Calculated properties

crystal; space group; functional; result
orthorhombic Ni4SiB; Pnma; DFT-r2SCAN; "plasma frequency 3.91 eV; rms Fermi velocity 3.41 ×10⁵ m/s; resistivity times mean free path 11.6 ×10⁻¹⁶ Ω m²; lowest plasma frequency 3.08 eV; highest plasma frequency 5.09 eV; resistivity times mean free path along best axis 6.68 ×10⁻¹⁶ Ω m²"
monoclinic PuNi2Rb2S4; C2/m; DFT-r2SCAN; "plasma frequency 1.07 eV; rms Fermi velocity 1.68 ×10⁵ m/s; resistivity times mean free path 81.7 ×10⁻¹⁶ Ω m²; lowest plasma frequency 0.08 eV; highest plasma frequency 1.50 eV; resistivity times mean free path along best axis 44.0 ×10⁻¹⁶ Ω m²"
tetragonal RuFeZr2; P4/mmm; DFT-r2SCAN; "plasma frequency 3.83 eV; rms Fermi velocity 5.27 ×10⁵ m/s; resistivity times mean free path 19.1 ×10⁻¹⁶ Ω m²; lowest plasma frequency 3.30 eV; highest plasma frequency 4.07 eV; resistivity times mean free path along best axis 16.5 ×10⁻¹⁶ Ω m²"
Sr4Ru6O18Cl; I23; DFT-r2SCAN; "plasma frequency 0.70 eV; rms Fermi velocity 1.16 ×10⁵ m/s; resistivity times mean free path 131 ×10⁻¹⁶ Ω m²; spin polarisation of current 53 %"
monoclinic Bi2Au3Pd4; C2/m; DFT-r2SCAN; "plasma frequency 5.28 eV; rms Fermi velocity 6.83 ×10⁵ m/s; resistivity times mean free path 13.4 ×10⁻¹⁶ Ω m²; lowest plasma frequency 4.07 eV; highest plasma frequency 5.79 eV; resistivity times mean free path along best axis 11.3 ×10⁻¹⁶ Ω m²"
orthorhombic ordered Ag7In0.5Ga0.5; Amm2; DFT-r2SCAN; "plasma frequency 7.18 eV; rms Fermi velocity 11.1 ×10⁵ m/s; resistivity times mean free path 11.4 ×10⁻¹⁶ Ω m²; lowest plasma frequency 6.63 eV; highest plasma frequency 7.65 eV; resistivity times mean free path along best axis 9.73 ×10⁻¹⁶ Ω m²"
tetragonal Np2Ra3N6; I4/mmm; DFT-r2SCAN; "plasma frequency 1.78 eV; rms Fermi velocity 2.02 ×10⁵ m/s; resistivity times mean free path 33.0 ×10⁻¹⁶ Ω m²; lowest plasma frequency 0.46 eV; highest plasma frequency 2.15 eV; resistivity times mean free path along best axis 22.5 ×10⁻¹⁶ Ω m²"
monoclinic Pr8C8Cl5; P2_1/c; DFT-r2SCAN; "plasma frequency 2.94 eV; rms Fermi velocity 5.53 ×10⁵ m/s; resistivity times mean free path 33.8 ×10⁻¹⁶ Ω m²; lowest plasma frequency 0.42 eV; highest plasma frequency 4.54 eV; resistivity times mean free path along best axis 15.1 ×10⁻¹⁶ Ω m²"
Ni5ZnTe; P4/mmm; DFT-r2SCAN; "plasma frequency 2.23 eV; rms Fermi velocity 2.56 ×10⁵ m/s; resistivity times mean free path 29.3 ×10⁻¹⁶ Ω m²; lowest plasma frequency 2.05 eV; highest plasma frequency 2.54 eV; resistivity times mean free path along best axis 27.2 ×10⁻¹⁶ Ω m²"
hexagonal Al3FeSc3Si2; P-62m; DFT-r2SCAN; "plasma frequency 0.93 eV; rms Fermi velocity 1.50 ×10⁵ m/s; resistivity times mean free path 99.9 ×10⁻¹⁶ Ω m²; lowest plasma frequency 0.83 eV; highest plasma frequency 1.11 eV; resistivity times mean free path along best axis 69.0 ×10⁻¹⁶ Ω m²"
orthorhombic SnCo2Ti2; Cmmm; DFT-r2SCAN; "plasma frequency 3.20 eV; rms Fermi velocity 3.12 ×10⁵ m/s; resistivity times mean free path 16.7 ×10⁻¹⁶ Ω m²; lowest plasma frequency 1.84 eV; highest plasma frequency 3.97 eV; resistivity times mean free path along best axis 11.5 ×10⁻¹⁶ Ω m²"
tetragonal Ga8AuY2; P4/mmm; DFT-r2SCAN; "plasma frequency 5.12 eV; rms Fermi velocity 7.63 ×10⁵ m/s; resistivity times mean free path 15.2 ×10⁻¹⁶ Ω m²; lowest plasma frequency 3.87 eV; highest plasma frequency 5.64 eV; resistivity times mean free path along best axis 12.9 ×10⁻¹⁶ Ω m²"
hexagonal Rh12Sr2Ge7; P-6; DFT-r2SCAN; "plasma frequency 1.98 eV; rms Fermi velocity 2.20 ×10⁵ m/s; resistivity times mean free path 30.1 ×10⁻¹⁶ Ω m²; lowest plasma frequency 1.72 eV; highest plasma frequency 2.41 eV; resistivity times mean free path along best axis 19.2 ×10⁻¹⁶ Ω m²"
monoclinic Sn3Pd2Ba; C2/m; DFT-r2SCAN; "plasma frequency 3.17 eV; rms Fermi velocity 4.93 ×10⁵ m/s; resistivity times mean free path 25.3 ×10⁻¹⁶ Ω m²; lowest plasma frequency 2.59 eV; highest plasma frequency 3.86 eV; resistivity times mean free path along best axis 18.0 ×10⁻¹⁶ Ω m²"
hexagonal zirconium disilicide; P6_222; DFT-r2SCAN; "plasma frequency 4.78 eV; rms Fermi velocity 6.10 ×10⁵ m/s; resistivity times mean free path 13.6 ×10⁻¹⁶ Ω m²; lowest plasma frequency 4.16 eV; highest plasma frequency 5.06 eV; resistivity times mean free path along best axis 12.1 ×10⁻¹⁶ Ω m²"
orthorhombic PtZr2Hf; Imm2; DFT-r2SCAN; "plasma frequency 3.97 eV; rms Fermi velocity 3.41 ×10⁵ m/s; resistivity times mean free path 12.0 ×10⁻¹⁶ Ω m²; lowest plasma frequency 2.81 eV; highest plasma frequency 4.92 eV; resistivity times mean free path along best axis 8.62 ×10⁻¹⁶ Ω m²"